Calculated properties

| formula | space group | system | method | remark | result |
|---|---|---|---|---|---|
| Li2AgSn | F-43m | - | GGA-PBEsol | not checked against measurements | ballistic-limit conductance per cross-sectional area, current crossing the (001) plane 0.626 ×10¹⁵ S/m²; ballistic-limit conductance per cross-sectional area, current crossing the (110) plane 0.623 ×10¹⁵ S/m²; ballistic-limit conductance per cross-sectional area, current crossing the (111) plane 0.637 ×10¹⁵ S/m²; ⟨G/A⟩ in the ballistic limit, averaged over all plane normals 0.629 ×10¹⁵ S/m² |
| LaPtSi2 | Cmcm | r2SCAN structure, axes c < a < b | LAK | - | ballistic-limit conductance per cross-sectional area, current crossing the (001) plane 0.498 ×10¹⁵ S/m²; ballistic-limit conductance per cross-sectional area, current crossing the (100) plane 0.473 ×10¹⁵ S/m²; ballistic-limit conductance per cross-sectional area, current crossing the (010) plane 0.302 ×10¹⁵ S/m²; ballistic-limit conductance per cross-sectional area, current crossing the (110) plane 0.468 ×10¹⁵ S/m²; ballistic-limit conductance per cross-sectional area, current crossing the (101) plane 0.479 ×10¹⁵ S/m²; ballistic-limit conductance per cross-sectional area, current crossing the (011) plane 0.493 ×10¹⁵ S/m² |
| Pd3Be | Cmcm | r2SCAN structure, axes a < c < b | LAK | - | ballistic-limit conductance per cross-sectional area, current crossing the (111) plane 0.678 ×10¹⁵ S/m² |
| silver indium diselenide | R-3m | r2SCAN structure | r²SCAN | it has a gap, or nearly one, in some functional, so may be no metal; the lattice has imaginary phonons at 295 K in one or more functionals | ballistic-limit conductance per cross-sectional area, current crossing the (0001) plane 0.0793 ×10¹⁵ S/m²; ballistic-limit conductance per cross-sectional area, current crossing the (10-10) plane 0.0621 ×10¹⁵ S/m²; ballistic-limit conductance per cross-sectional area, current crossing the (11-20) plane 0.0619 ×10¹⁵ S/m²; ballistic-limit conductance per cross-sectional area, current crossing the (10-11) plane 0.0615 ×10¹⁵ S/m² |
| BaRh3Pb6 | Cmcm | r2SCAN structure, axes c < a < b | LAK | - | ballistic-limit conductance per cross-sectional area, current crossing the (001) plane 0.423 ×10¹⁵ S/m²; ballistic-limit conductance per cross-sectional area, current crossing the (100) plane 0.273 ×10¹⁵ S/m²; ballistic-limit conductance per cross-sectional area, current crossing the (010) plane 0.0986 ×10¹⁵ S/m²; ballistic-limit conductance per cross-sectional area, current crossing the (110) plane 0.264 ×10¹⁵ S/m²; ballistic-limit conductance per cross-sectional area, current crossing the (101) plane 0.394 ×10¹⁵ S/m²; ballistic-limit conductance per cross-sectional area, current crossing the (011) plane 0.418 ×10¹⁵ S/m² |
| PtAg3 | Pm-3m | - | TASK | not checked against measurements | ballistic-limit conductance per cross-sectional area, current crossing the (001) plane 0.692 ×10¹⁵ S/m²; ballistic-limit conductance per cross-sectional area, current crossing the (110) plane 0.723 ×10¹⁵ S/m²; ballistic-limit conductance per cross-sectional area, current crossing the (111) plane 0.707 ×10¹⁵ S/m²; ⟨G/A⟩ in the ballistic limit, averaged over all plane normals 0.701 ×10¹⁵ S/m² |
| fcc lanthanum | Fm-3m | r2SCAN structure | HSE | the structure isn't fully relaxed; the lattice has imaginary phonons at 295 K in one or more functionals | ballistic-limit conductance per cross-sectional area, current crossing the (001) plane 0.867 ×10¹⁵ S/m²; ballistic-limit conductance per cross-sectional area, current crossing the (110) plane 0.856 ×10¹⁵ S/m²; ballistic-limit conductance per cross-sectional area, current crossing the (111) plane 0.876 ×10¹⁵ S/m² |
| NiGe2 | Cmce | r2SCAN structure, axes c < b < a | LAK | - | ballistic-limit conductance per cross-sectional area, current crossing the (001) plane 0.610 ×10¹⁵ S/m²; ballistic-limit conductance per cross-sectional area, current crossing the (100) plane 0.399 ×10¹⁵ S/m²; ballistic-limit conductance per cross-sectional area, current crossing the (010) plane 0.614 ×10¹⁵ S/m²; ballistic-limit conductance per cross-sectional area, current crossing the (110) plane 0.601 ×10¹⁵ S/m²; ballistic-limit conductance per cross-sectional area, current crossing the (101) plane 0.604 ×10¹⁵ S/m²; ballistic-limit conductance per cross-sectional area, current crossing the (011) plane 0.645 ×10¹⁵ S/m² |
| CaMg2 | P63/mmc | r2SCAN structure | r²SCAN | - | ballistic-limit conductance per cross-sectional area, current crossing the (0001) plane 0.426 ×10¹⁵ S/m²; ballistic-limit conductance per cross-sectional area, current crossing the (10-10) plane 0.416 ×10¹⁵ S/m²; ballistic-limit conductance per cross-sectional area, current crossing the (11-20) plane 0.436 ×10¹⁵ S/m²; ballistic-limit conductance per cross-sectional area, current crossing the (10-11) plane 0.438 ×10¹⁵ S/m² |
| LaAuIn | P-62m | r2SCAN structure | r2SCAN with spin–orbit coupling | - | ballistic-limit conductance per cross-sectional area, current crossing the (0001) plane 0.365 ×10¹⁵ S/m²; ballistic-limit conductance per cross-sectional area, current crossing the (10-10) plane 0.182 ×10¹⁵ S/m²; ballistic-limit conductance per cross-sectional area, current crossing the (11-20) plane 0.181 ×10¹⁵ S/m²; ballistic-limit conductance per cross-sectional area, current crossing the (10-11) plane 0.330 ×10¹⁵ S/m² |
| purple plague (AuAl2) | Fm-3m | r2SCAN structure | r²SCAN | - | ballistic-limit conductance per cross-sectional area, current crossing the (001) plane 0.734 ×10¹⁵ S/m²; ballistic-limit conductance per cross-sectional area, current crossing the (110) plane 0.715 ×10¹⁵ S/m²; ballistic-limit conductance per cross-sectional area, current crossing the (111) plane 0.757 ×10¹⁵ S/m² |
| NbNiGe | Pnma | r2SCAN structure, axes b < a < c | r2SCAN with spin–orbit coupling | - | ballistic-limit conductance per cross-sectional area, current crossing the (111) plane 0.356 ×10¹⁵ S/m² |
| 211 MAX phase Nb2AlC | - | - | TASK | not checked against measurements | ballistic-limit conductance per cross-sectional area, current crossing the (0001) plane 0.252 ×10¹⁵ S/m²; ballistic-limit conductance per cross-sectional area, current crossing the (10-10) plane 0.660 ×10¹⁵ S/m²; ballistic-limit conductance per cross-sectional area, current crossing the (11-20) plane 0.671 ×10¹⁵ S/m²; ballistic-limit conductance per cross-sectional area, current crossing the (10-11) plane 0.653 ×10¹⁵ S/m²; ⟨G/A⟩ in the ballistic limit, averaged over all plane normals 0.560 ×10¹⁵ S/m² |
| Al | Fm-3m | - | r2SCAN with spin–orbit coupling | not checked against measurements | ballistic-limit conductance per cross-sectional area, current crossing the (001) plane 1.46 ×10¹⁵ S/m²; ballistic-limit conductance per cross-sectional area, current crossing the (110) plane 1.37 ×10¹⁵ S/m²; ballistic-limit conductance per cross-sectional area, current crossing the (111) plane 1.40 ×10¹⁵ S/m²; ⟨G/A⟩ in the ballistic limit, averaged over all plane normals 1.41 ×10¹⁵ S/m² |
| LuAg4 | I4/m | r2SCAN structure | HSE | - | ballistic-limit conductance per cross-sectional area, current crossing the (001) plane 0.473 ×10¹⁵ S/m²; ballistic-limit conductance per cross-sectional area, current crossing the (100) plane 0.441 ×10¹⁵ S/m²; ballistic-limit conductance per cross-sectional area, current crossing the (110) plane 0.462 ×10¹⁵ S/m²; ballistic-limit conductance per cross-sectional area, current crossing the (101) plane 0.497 ×10¹⁵ S/m²; ballistic-limit conductance per cross-sectional area, current crossing the (111) plane 0.507 ×10¹⁵ S/m² |
| SrNi2Ge | P63/mmc | - | HSE | not checked against measurements | ballistic-limit conductance per cross-sectional area, current crossing the (0001) plane 0.211 ×10¹⁵ S/m²; ballistic-limit conductance per cross-sectional area, current crossing the (10-10) plane 0.873 ×10¹⁵ S/m²; ballistic-limit conductance per cross-sectional area, current crossing the (11-20) plane 0.861 ×10¹⁵ S/m²; ballistic-limit conductance per cross-sectional area, current crossing the (10-11) plane 0.830 ×10¹⁵ S/m²; ⟨G/A⟩ in the ballistic limit, averaged over all plane normals 0.698 ×10¹⁵ S/m² |
| C54 titanium disilicide | - | r2SCAN structure, axes a < b < c | LAK | - | ballistic-limit conductance per cross-sectional area, current crossing the (001) plane 0.538 ×10¹⁵ S/m²; ballistic-limit conductance per cross-sectional area, current crossing the (100) plane 0.675 ×10¹⁵ S/m²; ballistic-limit conductance per cross-sectional area, current crossing the (010) plane 0.597 ×10¹⁵ S/m²; ballistic-limit conductance per cross-sectional area, current crossing the (110) plane 0.659 ×10¹⁵ S/m²; ballistic-limit conductance per cross-sectional area, current crossing the (101) plane 0.647 ×10¹⁵ S/m²; ballistic-limit conductance per cross-sectional area, current crossing the (011) plane 0.615 ×10¹⁵ S/m² |
| MnP-type platinum silicide | - | - | r2SCAN with spin–orbit coupling | not checked against measurements; the lattice has imaginary phonons at 295 K in one or more functionals | ballistic-limit conductance per cross-sectional area, current crossing the (111) plane 0.438 ×10¹⁵ S/m²; ⟨G/A⟩ in the ballistic limit, averaged over all plane normals 0.433 ×10¹⁵ S/m² |
| Zr2Al4C5 | R-3m | r2SCAN structure | LAK | - | ballistic-limit conductance per cross-sectional area, current crossing the (0001) plane 0.0939 ×10¹⁵ S/m²; ballistic-limit conductance per cross-sectional area, current crossing the (10-10) plane 0.200 ×10¹⁵ S/m²; ballistic-limit conductance per cross-sectional area, current crossing the (11-20) plane 0.202 ×10¹⁵ S/m²; ballistic-limit conductance per cross-sectional area, current crossing the (10-11) plane 0.200 ×10¹⁵ S/m² |
| 9R metallic lithium | - | r2SCAN structure | LAK | - | ballistic-limit conductance per cross-sectional area, current crossing the (0001) plane 0.784 ×10¹⁵ S/m²; ballistic-limit conductance per cross-sectional area, current crossing the (10-10) plane 0.752 ×10¹⁵ S/m²; ballistic-limit conductance per cross-sectional area, current crossing the (11-20) plane 0.777 ×10¹⁵ S/m²; ballistic-limit conductance per cross-sectional area, current crossing the (10-11) plane 0.752 ×10¹⁵ S/m² |
| Pd5InSe | P4/mmm | r2SCAN structure | r2SCAN with spin–orbit coupling | - | ballistic-limit conductance per cross-sectional area, current crossing the (001) plane 0.373 ×10¹⁵ S/m²; ballistic-limit conductance per cross-sectional area, current crossing the (100) plane 0.354 ×10¹⁵ S/m²; ballistic-limit conductance per cross-sectional area, current crossing the (110) plane 0.398 ×10¹⁵ S/m²; ballistic-limit conductance per cross-sectional area, current crossing the (101) plane 0.386 ×10¹⁵ S/m²; ballistic-limit conductance per cross-sectional area, current crossing the (111) plane 0.400 ×10¹⁵ S/m² |
| ZrIrSn | P-62m | r2SCAN structure | r2SCAN with spin–orbit coupling | - | ballistic-limit conductance per cross-sectional area, current crossing the (0001) plane 0.357 ×10¹⁵ S/m²; ballistic-limit conductance per cross-sectional area, current crossing the (10-10) plane 0.0368 ×10¹⁵ S/m²; ballistic-limit conductance per cross-sectional area, current crossing the (11-20) plane 0.0367 ×10¹⁵ S/m²; ballistic-limit conductance per cross-sectional area, current crossing the (10-11) plane 0.309 ×10¹⁵ S/m² |
| YMgCu4 | F-43m | r2SCAN structure | GGA-PBEsol | - | ballistic-limit conductance per cross-sectional area, current crossing the (001) plane 0.540 ×10¹⁵ S/m²; ballistic-limit conductance per cross-sectional area, current crossing the (110) plane 0.595 ×10¹⁵ S/m²; ballistic-limit conductance per cross-sectional area, current crossing the (111) plane 0.592 ×10¹⁵ S/m² |
| TaBe12 | I4/mmm | r2SCAN structure | HSE | - | ballistic-limit conductance per cross-sectional area, current crossing the (001) plane 0.586 ×10¹⁵ S/m²; ballistic-limit conductance per cross-sectional area, current crossing the (100) plane 0.392 ×10¹⁵ S/m²; ballistic-limit conductance per cross-sectional area, current crossing the (110) plane 0.412 ×10¹⁵ S/m²; ballistic-limit conductance per cross-sectional area, current crossing the (101) plane 0.544 ×10¹⁵ S/m²; ballistic-limit conductance per cross-sectional area, current crossing the (111) plane 0.519 ×10¹⁵ S/m² |
| LuAu4 | I4/m | r2SCAN structure | HSE | - | ballistic-limit conductance per cross-sectional area, current crossing the (001) plane 0.444 ×10¹⁵ S/m²; ballistic-limit conductance per cross-sectional area, current crossing the (100) plane 0.438 ×10¹⁵ S/m²; ballistic-limit conductance per cross-sectional area, current crossing the (110) plane 0.447 ×10¹⁵ S/m²; ballistic-limit conductance per cross-sectional area, current crossing the (101) plane 0.470 ×10¹⁵ S/m²; ballistic-limit conductance per cross-sectional area, current crossing the (111) plane 0.477 ×10¹⁵ S/m² |
| YNiGa2 | Cmcm | r2SCAN structure, axes a < c < b | r2SCAN with spin–orbit coupling | - | ballistic-limit conductance per cross-sectional area, current crossing the (111) plane 0.487 ×10¹⁵ S/m² |
| Pd2B | Pnnm | r2SCAN structure, axes c < a < b | HSE | - | ballistic-limit conductance per cross-sectional area, current crossing the (001) plane 0.411 ×10¹⁵ S/m²; ballistic-limit conductance per cross-sectional area, current crossing the (100) plane 0.568 ×10¹⁵ S/m²; ballistic-limit conductance per cross-sectional area, current crossing the (010) plane 0.847 ×10¹⁵ S/m²; ballistic-limit conductance per cross-sectional area, current crossing the (110) plane 0.684 ×10¹⁵ S/m²; ballistic-limit conductance per cross-sectional area, current crossing the (101) plane 0.500 ×10¹⁵ S/m²; ballistic-limit conductance per cross-sectional area, current crossing the (011) plane 0.529 ×10¹⁵ S/m² |
| titanium diarsenide | Pnnm | r2SCAN structure, axes c < a < b | r2SCAN with spin–orbit coupling | - | ballistic-limit conductance per cross-sectional area, current crossing the (111) plane 0.120 ×10¹⁵ S/m² |
| SrIrIn4 | Pmma | r2SCAN structure, axes b < c < a | LAK | - | ballistic-limit conductance per cross-sectional area, current crossing the (001) plane 0.198 ×10¹⁵ S/m²; ballistic-limit conductance per cross-sectional area, current crossing the (100) plane 0.205 ×10¹⁵ S/m²; ballistic-limit conductance per cross-sectional area, current crossing the (010) plane 0.297 ×10¹⁵ S/m²; ballistic-limit conductance per cross-sectional area, current crossing the (110) plane 0.291 ×10¹⁵ S/m²; ballistic-limit conductance per cross-sectional area, current crossing the (101) plane 0.211 ×10¹⁵ S/m²; ballistic-limit conductance per cross-sectional area, current crossing the (011) plane 0.287 ×10¹⁵ S/m² |
| Pd5GaP | P4/mmm | r2SCAN structure | LAK | the lattice has imaginary phonons at 295 K in one or more functionals | ballistic-limit conductance per cross-sectional area, current crossing the (001) plane 0.246 ×10¹⁵ S/m²; ballistic-limit conductance per cross-sectional area, current crossing the (100) plane 0.192 ×10¹⁵ S/m²; ballistic-limit conductance per cross-sectional area, current crossing the (110) plane 0.200 ×10¹⁵ S/m²; ballistic-limit conductance per cross-sectional area, current crossing the (101) plane 0.203 ×10¹⁵ S/m²; ballistic-limit conductance per cross-sectional area, current crossing the (111) plane 0.199 ×10¹⁵ S/m² |
| PdSn3 | Cmce | r2SCAN structure, axes b < c < a | LAK | - | ballistic-limit conductance per cross-sectional area, current crossing the (001) plane 0.348 ×10¹⁵ S/m²; ballistic-limit conductance per cross-sectional area, current crossing the (100) plane 0.365 ×10¹⁵ S/m²; ballistic-limit conductance per cross-sectional area, current crossing the (010) plane 0.386 ×10¹⁵ S/m²; ballistic-limit conductance per cross-sectional area, current crossing the (110) plane 0.404 ×10¹⁵ S/m²; ballistic-limit conductance per cross-sectional area, current crossing the (101) plane 0.371 ×10¹⁵ S/m²; ballistic-limit conductance per cross-sectional area, current crossing the (011) plane 0.367 ×10¹⁵ S/m² |
| Hf3Al3C5 | P63/mmc | r2SCAN structure | GGA-PBEsol | - | ballistic-limit conductance per cross-sectional area, current crossing the (0001) plane 0.0401 ×10¹⁵ S/m²; ballistic-limit conductance per cross-sectional area, current crossing the (10-10) plane 0.291 ×10¹⁵ S/m²; ballistic-limit conductance per cross-sectional area, current crossing the (11-20) plane 0.291 ×10¹⁵ S/m²; ballistic-limit conductance per cross-sectional area, current crossing the (10-11) plane 0.290 ×10¹⁵ S/m² |